Calculated properties

the gas-phase reaction Al(N(CH3)2)(C2H5)2 → Al(C2H5)2 + N(CH3)2
functional: a collision-limit estimate on PBE0-D3(BJ) with Lindemann falloff
remark: not checked against measurements
log10(k_max / s⁻¹) at 300 °C in 100 Pa N2, with k_max an upper bound on the rate constant: -14.1

gas-phase reaction CH3Br → CH3 + Br
functional: a collision-limit estimate on ωB97M(2)//PBE0-D3(BJ) with Lindemann falloff
remark: not checked against measurements
log10(k_max / s⁻¹) at 300 °C in 100 Pa N2, with k_max an upper bound on the rate constant: -14.2

gas-phase reaction CHCF → CCF + H
functional: a collision-limit estimate on ωB97M(2)//PBE0-D3(BJ) with Lindemann falloff
remark: not checked against measurements
log10(k_max / s⁻¹) at 300 °C in 100 Pa N2, with k_max an upper bound on the rate constant: -37.6

gas-phase reaction ZnCl2 → ZnCl + Cl
functional: a collision-limit estimate on r2SCAN-D4//PBE0-D3(BJ) with Lindemann falloff
remark: not checked against measurements
log10(k_max / s⁻¹) at 300 °C in 100 Pa N2, with k_max an upper bound on the rate constant: -27.3

gas-phase reaction CH3NHCHCH2 → CH3NCHCH2 + H
functional: a collision-limit estimate on PBE0-D3(BJ) with Lindemann falloff
remark: not checked against measurements
log10(k_max / s⁻¹) at 300 °C in 100 Pa N2, with k_max an upper bound on the rate constant: -15.0

the gas-phase reaction ZrF3 → ZrF2 + F
functional: a collision-limit estimate on PBE0-D3(BJ) with Lindemann falloff
remark: not checked against measurements; a ground state's spin is unsure
log10(k_max / s⁻¹) at 300 °C in 100 Pa N2, with k_max an upper bound on the rate constant: -45.3

the gas-phase reaction Mo(C6H6)2 → Mo(C6H6) + C6H6
functional: a collision-limit estimate on ωB97M(2)//PBE0-D3(BJ) with Lindemann falloff
remark: not checked against measurements
log10(k_max / s⁻¹) at 300 °C in 100 Pa N2, with k_max an upper bound on the rate constant: -15.2

gas-phase reaction SiH2Cl2 → SiHCl2 + H
functional: a collision-limit estimate on r2SCAN-D4//PBE0-D3(BJ) with Lindemann falloff
remark: not checked against measurements
log10(k_max / s⁻¹) at 300 °C in 100 Pa N2, with k_max an upper bound on the rate constant: -18.3

the gas-phase reaction Al(CH3)Cl2 → Al(CH3)Cl + Cl
functional: a collision-limit estimate on r2SCAN-D4//PBE0-D3(BJ) with Lindemann falloff
remark: not checked against measurements
log10(k_max / s⁻¹) at 300 °C in 100 Pa N2, with k_max an upper bound on the rate constant: -27.3

gas-phase reaction CHCNH2 → CHCNH + H
functional: a collision-limit estimate on CCSD(T)//PBE0-D3(BJ) with Lindemann falloff
remark: not checked against measurements
log10(k_max / s⁻¹) at 300 °C in 100 Pa N2, with k_max an upper bound on the rate constant: -17.6

gas-phase reaction SiBr3Cl → SiBr2Cl + Br
functional: a collision-limit estimate on ωB97M(2)//PBE0-D3(BJ) with Lindemann falloff
remark: not checked against measurements
log10(k_max / s⁻¹) at 300 °C in 100 Pa N2, with k_max an upper bound on the rate constant: -17.8

the gas-phase reaction Al(N(CH3)2)2(EtCp) → Al(N(CH3)2)(EtCp) + N(CH3)2
functional: a collision-limit estimate on r2SCAN-D4//PBE0-D3(BJ) with Lindemann falloff
remark: not checked against measurements
log10(k_max / s⁻¹) at 300 °C in 100 Pa N2, with k_max an upper bound on the rate constant: -8.8

gas-phase reaction AlH(CH3)2 → Al(CH3)2 + H
functional: a collision-limit estimate on ωB97M(2)//PBE0-D3(BJ) with Lindemann falloff
remark: not checked against measurements
log10(k_max / s⁻¹) at 300 °C in 100 Pa N2, with k_max an upper bound on the rate constant: -16.4

the gas-phase reaction CH3CH(OH)CH2NCH2 → CH3CH(CH2)OH + CH2N
functional: a collision-limit estimate on PBE0-D3(BJ) with Lindemann falloff
remark: not checked against measurements
log10(k_max / s⁻¹) at 300 °C in 100 Pa N2, with k_max an upper bound on the rate constant: -8.1